Simulation summary

| Formula | Symmetry | Case | experiment | Theory | Result |
|---|---|---|---|---|---|
| Cs2K3CuO2Te | P-4m2, No. 115 | - | - | MACE-MPA-0 (machine-learned potential) | elastic modulus C44 6.46 GPa; isotropic Poisson ratio (VRH) 0.312; isotropic aggregate VP 3.100 km/s; polycrystalline shear wave velocity 1.621 km/s; θD from elastic constants 166.8 K |
| TaW6Mo | R-3m, No. 166 | - | - | EAM (force field) | elastic modulus C44 137.4 GPa; isotropic Poisson ratio (VRH) 0.290; isotropic aggregate VP 5.152 km/s; polycrystalline shear wave velocity 2.801 km/s; θD from elastic constants 368.5 K |
| B2 LuAu | - | - | - | AM05 | elastic modulus C44 55.70 GPa; isotropic Poisson ratio (VRH) 0.319; isotropic aggregate VP 3.471 km/s; polycrystalline shear wave velocity 1.788 km/s; θD from elastic constants 216.1 K |
| rock-salt ScS | Fm-3m | - | - | PBEsol | elastic modulus C44 34.90 GPa |
| WN | P63mc, No. 186 | - | - | SevenNet-0 (machine-learned potential) | elastic modulus C44 7.69 GPa |
| W2BSi | P-6m2, No. 187 | - | - | PET-MAD-S 1.6 (machine-learned potential) | elastic modulus C44 211.4 GPa; isotropic Poisson ratio (VRH) 0.257 |
| In2GaP3 | P3m1 | on the lattice of In2GaAs3 | - | PET-OMAD-S (machine-learned potential) | elastic modulus C44 28.02 GPa; isotropic Poisson ratio (VRH) 0.184; isotropic aggregate VP 4.441 km/s; polycrystalline shear wave velocity 2.764 km/s; θD from elastic constants 304.4 K |
| ZnGePAs | P3m1 | - | - | MACE-MPA-0 (machine-learned potential) | elastic modulus C44 21.77 GPa |
| HfTa2NbN4 | P3m1, No. 156 | 10% unlike-species pairs, P3m1 ordering | - | MACE-MPA-0 (machine-learned potential) | elastic modulus C44 150.7 GPa; maximum phonon frequency at Γ (simulation cell) 630.2 1/cm; relative energy vs. the P3m1 ordering with 20% heteroatomic pairs 0.307 meV per atom |
| CdHgSTe | P3m1, No. 156 | - | - | PET-OMat-S (machine-learned potential) | elastic modulus C44 7.21 GPa; isotropic Poisson ratio (VRH) 0.394; isotropic aggregate VP 2.867 km/s; polycrystalline shear wave velocity 1.200 km/s; θD from elastic constants 127.8 K |
| LuAl3O6 | R3, No. 146 | - | - | SevenNet-l3i5 (machine-learned potential) | elastic modulus C44 98.94 GPa; isotropic Poisson ratio (VRH) 0.275; isotropic aggregate VP 7.376 km/s; polycrystalline shear wave velocity 4.112 km/s; θD from elastic constants 638.3 K |
| chalcopyrite ZnGeAs2 | - | - | transverse speed of sound = 2.73 km/s, Debye temperature = 263 K (from elastic constants) | PET-OMAD-S (machine-learned potential) | elastic modulus C44 47.27 GPa; isotropic Poisson ratio (VRH) 0.263; isotropic aggregate VP 4.636 km/s; polycrystalline shear wave velocity 2.630 km/s; θD from elastic constants 308.6 K |